DFT results

1. NiPt2Co3Si3 (space group No. 156), Si-site In (In_{Si}) (next to 7 Co and 1 Pt), 1 of 12 replaced: r2SCAN average DOS within approximately ±0.4 eV of the Fermi level 0.659 states/eV per atom